amorphous InGaZnO4 with a low mass density of 5.24 g cm⁻³, Zn atom (bonded to 5 O; 3.78 Å from the defect) at interstitial H (charge -1; as a hydroxyl; nearest metals Ga at 2.5 Å, In at 2.6 Å, In at 2.8 Å, In at 2.8 Å and In at 3.1 Å) | LAK on r2SCAN geometries (remark: such values missed their lab check; a learned potential made the glass; metals trap two of the electrons, and in HSE06 such forms are almost never as stable as charge +1) | ⁶⁷Zn NMR quadrupolar coupling parameter C_Q 19.1 MHz
amorphous indium gallium zinc oxide with an atomic ratio of In:Ga:Zn = 1:3:6, Zn atom (bonded to 4 O; 3.65 Å from the defect) at an O vacancy holding one H (charge +1; as H on metal; the missing O was bonded to 1 In and 2 Zn; nearest metals Zn at 1.9 Å, In at 2.1 Å, Zn at 2.4 Å, Zn at 3.0 Å and Zn at 3.0 Å) | r2SCAN meta-GGA (remark: such values missed their lab check; a learned potential made the glass) | ⁶⁷Zn NMR quadrupolar coupling parameter C_Q 24.8 MHz | asymmetry η_Q of the quadrupole coupling tensor 0.74